First-principles data

MgAl2S4 in I-4 was studied in DD-RSH-CAM, where its offset of the lowest direct gap above the band gap calculated with DD-RSH-CAM equals 0.08 eV.
Within DD-RSH-CAM with spin-orbit coupling, Tl4GeS4 in Cc, #9 is found to have an offset of the lowest direct gap above the band gap calculated with DD-RSH-CAM of 0.17 eV.